* 4H-SiC, vacancy-H pair (V(C)–H(i)), 4H polytype, charge +3, on the C site with 4 Si at 1.89 Å, atom: Si with 3 C at 1.82 Å, 2.2 Å from the defect: DFT (r2SCAN) (remark: the vacancy's electrons may be shared out unevenly) ground-state Bader charge of Si 2.53 e, defect-induced change in the Bader charge on silicon -0.20 e
* L21 GaTaNi2, geometry optimized at the r²SCAN level: LAK (remark: the lattice has imaginary phonons at 295 K in one or more functionals) ρ₀λ product (constant mean free path approximation) 12.5 ×10⁻¹⁶ Ω m²